Calculated properties

compound  symmetry  theory  remark  result
orthorhombic Au2Si  No. 63  r²SCAN+rVV10  doubtful: it includes the strain energy of another functional's geometry  ΔE relative to Fm-3m 50.30 meV per atom
tetragonal Au2RhZr  No. 123  r²SCAN  -  density ρ 14.20 g/cm^3; mean NN distance 2.881 Å; unit cell dimension a 4.075 Å; cell length c 4.142 Å; mean Zr-site bond distance (CN = 12) 2.897 Å